First-principles data

According to DFT-r2SCAN, V12CuGe3 [Pmmm, No. 47] has a density of 6.97 g/cm³, an energy above competing phases of 22 meV/atom, a cohesive energy of 4.75 eV/atom and a states at Fermi level of 1.07 per eV per atom.
At the r²SCAN+rVV10 level, beta-HfNBr shows a density of 8.23 g/cm³, an energy above competing phases of -157 meV/atom and a cohesive energy of 6.27 eV/atom.
At the DFT-r2SCAN level, HoMgNi [P-62m, No. 189] shows a density of 7.02 g/cm³, an energy above competing phases of 49 meV/atom and a states at Fermi level of 0.84 per eV per atom.
At the r²SCAN+rVV10 level, AgH2As3O9 [P-1, No. 2] shows a density of 4.59 g/cm³, an energy above competing phases of 4 meV/atom and a cohesive energy of 4.00 eV/atom.
At the DFT-r2SCAN level, HgSb2O6 [P-31m, No. 162] shows a density of 7.50 g/cm³ and a cohesive energy of 3.79 eV/atom.
According to DFT-r2SCAN, Cd3(BO3)2 [Pnnm] (no spin) has a density of 5.83 g/cm³ and a cohesive energy of 4.89 eV/atom.
At the DFT-r2SCAN level, UCu5In [Pnma] shows a density of 10.30 g/cm³, an energy above competing phases of -28 meV/atom, a cohesive energy of 3.99 eV/atom and a states at Fermi level of 0.66 per eV per atom.
According to DFT-r2SCAN, Ba5Zn5In [P-6m2, No. 187] has a density of 5.32 g/cm³, an energy above competing phases of 4 meV/atom, a cohesive energy of 2.09 eV/atom and a states at Fermi level of 0.67 per eV per atom.
In the lab, Na2Ca2(CO3)3 (Amm2) shows a density of 2.61 g/cm³ (shortite, X-ray). At the DFT-r2SCAN level, shortite Na2Ca2(CO3)3 shows a density of 2.64 g/cm³, an energy above competing phases of -12 meV/atom and a cohesive energy of 5.66 eV/atom.
According to DFT-r2SCAN, C6H9AsO6 [R3c, No. 161] has a density of 1.76 g/cm³, an energy above competing phases of 139 meV/atom and a cohesive energy of 4.58 eV/atom.
As measured, Cr3C2 (orthorhombic, Pnma) has a density of 6.68 g/cm³ (theoretical density) and a cohesive energy of 5.67 eV per atom (atomization energy from thermochemical data at 298 K). According to DFT-r2SCAN, Cr3C2 [Cmcm, No. 63] (spin polarization neglected) has a density of 6.78 g/cm³, a cohesive energy of 5.08 eV/atom and a states at Fermi level of 0.637 per eV per atom.
At the DFT-r2SCAN level, Tm2AlSi2 [Immm, No. 71] shows a density of 7.21 g/cm³, an energy above competing phases of -7 meV/atom and a states at Fermi level of 0.45 per eV per atom.
According to DFT-r2SCAN, Pa3Mn2Al3 [C2/m, No. 12] has a density of 9.55 g/cm³, an energy above competing phases of 48 meV/atom, a cohesive energy of 4.78 eV/atom and a states at Fermi level of 1.03 per eV per atom.
At the r²SCAN+rVV10 level, FeZrCl6 [P-31c, No. 163] shows a density of 3.05 g/cm³, an energy above competing phases of -10 meV/atom and a cohesive energy of 4.14 eV/atom.
At the DFT-r2SCAN level, Cu8Ga7MoO16 [P1, No. 1] shows a density of 5.95 g/cm³, an energy above competing phases of 246 meV/atom, a cohesive energy of 4.47 eV/atom and a states at Fermi level of 0.10 per eV per atom.
At the DFT-r2SCAN level, Sr7Pa4WF44 [P1, No. 1] shows a density of 4.81 g/cm³, an energy above competing phases of 49 meV/atom and a cohesive energy of 5.17 eV/atom.